Simulation summary

- InNaP₂Rb₂ (space group Ibam): r2SCAN+rVV10 shifted to the HSE06 gap refractive index n (λ → ∞) 2.52, ε∞ 6.36, n(589 nm) 2.96, long-wavelength birefringence 0.130, birefringence (λ = 589 nm) 0.219, lowest photon energy with direct absorption coefficient α_dir ≥ 1 μm⁻¹ 1.99 eV
- C₅H₆OS₂ (space group P2₁/c): r2SCAN+rVV10 shifted to the HSE06 gap refractive index n (λ → ∞) 1.85, ε∞ 3.42, n(589 nm) 1.90, long-wavelength birefringence 0.380, birefringence (λ = 589 nm) 0.425, Abbe value 24